First-principles data

LiSr4 [I4/mmm, #139]
functional: r2SCAN meta-GGA
lattice-mismatch strain for the best symmetry-conserving match to a diamond(001) substrate: 16.0 %
area of the smallest commensurate cell on diamond(001) with at most 2% strain: 165 Å²
misfit strain for the best simple symmetry-preserving match to diamond(001): 16.0 %
misfit strain for the best simple match to diamond(001): 16.0 %

Zr4Ag [I4/mmm, #139]
functional: r2SCAN meta-GGA
lattice-mismatch strain for the best symmetry-conserving match to a diamond(001) substrate: 11.1 %
area of the smallest commensurate cell on diamond(001) with at most 2% strain: 51 Å²
misfit strain for the best simple symmetry-preserving match to diamond(001): 11.1 %
misfit strain for the best simple match to diamond(001): 11.1 %

CaZr2Ir2 [I4/mmm, #139]
functional: r2SCAN meta-GGA
lattice-mismatch strain for the best symmetry-conserving match to a diamond(001) substrate: 11.6 %
area of the smallest commensurate cell on diamond(001) with at most 2% strain: 82 Å²
misfit strain for the best simple symmetry-preserving match to diamond(001): 11.6 %
misfit strain for the best simple match to diamond(001): 11.6 %

SrAu2Al2 [I4/mmm, #139]
functional: r2SCAN meta-GGA
lattice-mismatch strain for the best symmetry-conserving match to a diamond(001) substrate: 15.7 %
area of the smallest commensurate cell on diamond(001) with at most 2% strain: 158 Å²
misfit strain for the best simple symmetry-preserving match to diamond(001): 15.7 %
misfit strain for the best simple match to diamond(001): 15.7 %

Zr2Ge [I4/mcm]
functional: r2SCAN meta-GGA
lattice-mismatch strain for the best symmetry-conserving match to a diamond(001) substrate: 24.5 %
area of the smallest commensurate cell on diamond(001) with at most 2% strain: 184 Å²
misfit strain for the best simple symmetry-preserving match to diamond(001): 24.5 %
misfit strain for the best simple match to diamond(001): 6.9 %

SrPd2Si2 [I4/mmm, #139]
functional: r2SCAN meta-GGA
lattice-mismatch strain for the best symmetry-conserving match to a diamond(001) substrate: 16.7 %
area of the smallest commensurate cell on diamond(001) with at most 2% strain: 152 Å²
misfit strain for the best simple symmetry-preserving match to diamond(001): 16.7 %
misfit strain for the best simple match to diamond(001): 14.1 %